Simulation summary

| compound | symmetry | method | remark | heat of formation [eV/atom] |
|---|---|---|---|---|
| TaNb6Ru7 | C2/m | BEEF-vdW | doubtful: it includes the strain energy of another functional's geometry | -0.30 |